DFT results

PET-OMat-S (machine-learned potential) run on TaMoRh₈ (No. 65) finished: polycrystalline shear wave velocity = 3.117 km/s, Debye temperature (elastic) = 423.0 K
HSE06 hybrid DFT run on LaPd₂Sn₂(010) slab (No. 12), 10.2 Å thick (remark: doubtful: it includes the strain energy of another functional's geometry) finished: specific surface energy = 1.2 J m-2
DFT (PBEsol) run on ordered Ta₀.₂₅Nb₀.₇₅W₀.₇₅Mo₀.₂₅ (No. 160) finished: D(E) averaged from about 0.4 eV below to about 0.4 eV above EF = 0.692 states/eV per atom
HSE06 hybrid DFT run on AgCuAl6 (Fm-3m), neutral Ag vacancy, 32-atom cell (remark: doubtful) finished: D(E) averaged from about 0.4 eV below to about 0.4 eV above EF = 0.329 states/eV per atom
r2SCAN meta-GGA run on ordered Hf₀.₅Zr₀.₅As₀.₅P₀.₅(112̄0) slab (No. 164), 9.2 Å thick finished: D(E) averaged from about 0.2 eV below to about 0.2 eV above EF = 0.421 states/eV per atom
DFT (PBEsol) run on ordered In₀.₂Al₀.₈P(100) slab (No. 82), 17.5 Å thick finished: specific surface energy = 1.5 J m-2
optB88-vdW run on Rh3Cu (I4/mmm) finished: D(E) averaged from about 0.4 eV below to about 0.4 eV above EF = 1.458 states/eV per atom
BLYP run on RbK₂LaBr₆ (No. 146), neutral missing La atom (VLa), 40-atom host supercell, chemical potentials taken from the elemental phases (remark: doubtful: it includes the strain energy of another functional's geometry) finished: formation enthalpy = 10.7 eV